Within DFT-r2SCAN, diffusion of interstitial P in garnet Y3Al5O12 in #230 (charge state +5) is found to have an E_mig for 3D diffusion of 3.17 eV.
Within DFT-HSE06, diffusion of interstitial Ar in fluorite-type CaF2 in #225 (charge state 0) is found to have an E_mig for 3D diffusion of 1.01 eV.
Diffusion of interstitial vanadium in 3C-SiC (charge state +2, unpaired electrons: 3) was studied in RPA+ on r2SCAN's orbitals (remark: If the spin changes on the way, to 1 unpaired electrons, the barrier in r2SCAN could be as low as 2.49 eV; If the spin changes on the way, to 1 unpaired electrons, the barrier in HSE06 could be as low as 2.58 eV; this method missed its lab check), where its barrier to long-range migration in 3D equals 2.98 eV.
Diffusion of interstitial Pt in α-quartz SiO2 in #154 (charge state 0) was studied in DFT-r2SCAN, where its [0 0 1] migration barrier equals 0.49 eV and its upper-bound migration barrier for 3D percolation equals 1.19 eV.
Within DFT-r2SCAN, diffusion of interstitial Cu in β-Ga2O3 in #12 (charge state +2, unpaired electrons: 1) is found to have a [0 1 0] migration barrier of 0.19 eV, an upper limit of the migration energy within the (4 0 -1) plane of 1.28 eV and an upper-bound migration barrier for 3D percolation of 1.30 eV.
Within DFT-r2SCAN, Al migration by the interstitial mechanism in ZnS in F-43m (zinc-blende, charge +3) (remark: In r2SCAN a form with the displaced host atom further from the guest, or the host further rearranged, lies up to 0.3 eV below the lowest compact form) is found to have an E_mig for 3D diffusion of 1.69 eV.
Diffusion of interstitial vanadium in AlAs (charge state 0, unpaired electrons: 5) was studied in RPA+ on r2SCAN's orbitals, where its barrier to long-range migration in 3D equals 1.07 eV.
Within RPA+ on HSE06's orbitals, vacancy-assisted diffusion of substitutional Ga on C sites in diamond-cubic C (charge state -2, unpaired electrons: 1) (remark: r2SCAN's barrier changed by -0.39 eV from the smaller supercell to the larger, so it may not be converged in the cell's size; r2SCAN's value in the smaller cell, where this and the later corrections are taken, differs from the larger cell's by 0.33 eV; The program warned of lost_moment; this method missed its lab check) is found to have a barrier to long-range migration in 3D of 8.61 eV.
Diffusion of interstitial Ru in ordered zincblende SiGe (charge state 0, unpaired electrons: 2) was studied in DFT-HSE06 (remark: The search reached its limit of time before it had tried every likely hop, so a lower path is likelier than usual), where its barrier to long-range migration in 3D equals 1.06 eV.
F migration by the interstitial mechanism in BAs (zinc-blende, charge -1) was studied in DFT-r2SCAN (remark: this method missed its lab check), where its barrier to long-range migration in 3D equals 0.84 eV.
Cl migration by the vacancy mechanism in CdTe (zinc-blende, on Te's site, paired with a vacancy of Te, charge +1) was studied in DFT-r2SCAN (remark: The lowest form's or the saddle's largest moves, in the smaller cell and then in HSE06, add up to over 0.8 Å, so HSE06's value is less sure; this method missed its lab check), where its barrier to long-range migration in 3D equals 1.57 eV.
Diffusion of interstitial Ba in Ba2Nb2TeO10 in #61 (ion charge: 2, path: the easiest) was studied in r2SCAN on a learned potential's paths, where its migration barrier Em equals 1.33 eV.
Within DFT-r2SCAN, migration of the F vacancy in orthorhombic YF3 (charge state +1) (remark: not checked against measurements) is found to have an activation energy for one hop over the second-shortest distance (2.56 Å) of 0.20 eV.
Diffusion of interstitial Ca in rhombohedral LaAlO3 in #167 (charge state +2) was studied in DFT-r2SCAN, where its [1 2 -1] migration barrier equals 1.27 eV and its upper-bound migration barrier for 3D percolation equals 1.32 eV.
Within DFT-r2SCAN, vacancy-assisted diffusion of substitutional N on O sites in monoclinic HfO2 (charge state -1) (remark: this method missed its lab check) is found to have a [0 1 0] migration barrier of 3.24 eV.
Within DFT-HSE06, vacancy-assisted diffusion of substitutional Sn on B sites in zincblende BN in #216 (charge state -2) is found to have an E_mig for 3D diffusion of 4.20 eV.
Diffusion of interstitial B in bulk 2H-MoS2 in #194 (charge state +1) was studied in DFT-HSE06, where its (0 0 1) in-plane migration barrier equals 0.52 eV.
Diffusion of interstitial B in zircon-type HfSiO4 (charge state -1) was studied in CCSD(T) embedded in RPA+ (remark: this method missed its lab check), where its [0 1 0] migration barrier equals 1.29 eV.
Diffusion of interstitial Sr in SrGa4O7 in #15 (ion charge: 2, path: the easiest) was studied in HSE06 on a learned potential's paths, where its migration barrier Em equals 0.50 eV.
Within RPA+ on HSE06's orbitals, Ga migration by the interstitial mechanism in In2O3 (bixbyite, charge +3) (remark: this method missed its lab check) is found to have a barrier to long-range migration in 3D of 1.09 eV.
Diffusion of interstitial Ti in GaAs (charge state +1, unpaired electrons: 3) was studied in DFT-r2SCAN, where its barrier to long-range migration in 3D equals 1.54 eV.
As migration by the interstitial mechanism in TmPdAs in Pnma (path: the easiest) was studied in r2SCAN on a learned potential's paths, where its migration barrier Em equals 1.12 eV.
Diffusion of interstitial vanadium in tetragonal SrTiO3 in #140 (charge state +5) was studied in DFT-HSE06, where its E_mig for 3D diffusion equals 2.09 eV.
Within HSE06 on a learned potential's paths, Pb migration by the vacancy mechanism in Pb4Zr3TiO12 in I4mm (charge: 2, path: the easiest) is found to have a migration barrier Em of 2.82 eV.